{"formula": "bare Co(0001)", "case": "C atom (bonded to 2 H and 2 C; one of 2 alike) of intact adsorbed BuNH2, coverage 1.19 per nm²", "xc": "RPBE ΔSCF on r2SCAN+rVV10 geometries", "remark": "not checked against measurements; the hole is probably overscreened in this small cell", "core-level C 1s binding-energy shift (relative to C bonded to 2 H and 2 C in gaseous BuNH2, a mean over 2 such atoms, after adding the adsorbate-free surface's work function) [eV]": -0.62}
{"formula": "Al–CH₃CH(CH₂)CH₃ bond scission in adsorbed Al(CH₃CH(CH₂)CH₃)2(EtCp) giving Al(CH₃CH(CH₂)CH₃)(EtCp)* + CH₃CH(CH₂)CH₃* on RuAl(110) with mixed Al/Ru termination", "xc": "RPBE//rev-vdW-DF2", "remark": "this method puts whole depositions too far uphill; an adsorbate's ring lies on the surface, and has nearly left its metal", "ΔEr (each adsorbed species calculated separately) [eV]": -0.49}
{"formula": "titanium monocarbide", "sg": "Fm-3m, #225", "case": "Nᵢ, another low site, N takes a site of C and pushes that atom out, N next to 6 Ti and 1 C, host C displaced off the lattice sites, 0.17 Å from the nearest ideal C site", "xc": "r²SCAN", "minimum N-Ti distance [Å]": 2.08, "minimum N-C distance [Å]": 2.47}
{"formula": "bare monoclinic ZrO2(-111)", "case": "band of the symmetric Si-C stretch of CH3 bonded to Si (one mode per cell) at the reacting site after the step SiMe3(NMe2) → SiMe3* + NMe2*, 1.3 nm² cell", "xc": "GGA-PBEsol", "remark": "not checked against measurements; the product may have lower forms", "IIR per cell (E ⊥ surface) [km/mol]": 0.4}
{"formula": "InGaZnO₄ quenched into the amorphous state at 3 K ps⁻¹", "case": "In atom (bonded to 6 O; 3.71 Å from the defect) at interstitial H (charge +1; as a hydroxyl; nearest metals Ga at 2.5 Å, In at 2.7 Å, Ga at 2.9 Å, In at 3.1 Å and Zn at 3.1 Å)", "xc": "HSE06 on r2SCAN geometries", "remark": "such values missed their lab check, which had only other elements; a learned potential made the glass", "C_Q (e²qQ/h) of ¹¹⁵In [MHz]": -188}
{"formula": "gaseous Sn(hmds)", "case": "name: (bis(trimethylsilyl)amido)tin", "xc": "binary-encounter-Bethe (BEB) theory on G0W0 levels//ωB97X-D3(BJ)", "remark": "not checked against measurements", "electron impact energy at maximum σ_ion [eV]": 64}
{"formula": "Si₀.₅Ge₀.₅(100)(2×1) surface with one chlorine atom bonded to each end of every dimer", "case": "surface Cl atom (bonded to Ge, and to Ga of the adsorbate; 0.1 Å above the adsorbate-free surface's top heavy atom) beside reacted GaEt3 (split into C4H10ClGa (with Cl from the slab, on Cl) and C2H5 (on Ge)), coverage 0.82 per nm²", "xc": "PBEsol ΔSCF on r2SCAN+rVV10 geometries", "remark": "its lab check passed, but had no case like this; one random arrangement of the alloy; other products may be lower", "Cl 2p3/2 binding energy (referenced to the vacuum level of the adsorbate-free surface, calibrated to one measured line) [eV]": 204.69}
{"formula": "GaN(10-10) (clean surface)", "case": "surface Ga atom (bonded to 3 N, and to O of the adsorbate; level with the adsorbate-free surface's top heavy atom) beside intact adsorbed iPrOH, coverage 1.01 per nm²", "xc": "r2SCAN+rVV10", "remark": "at best metastable, as a reacted form is lower", "shortest Ga–N bond length [Å]": 1.85, "longest Ga–N bond length [Å]": 1.95, "Ga(surface)-O(adsorbate) bond distance [Å]": 1.99}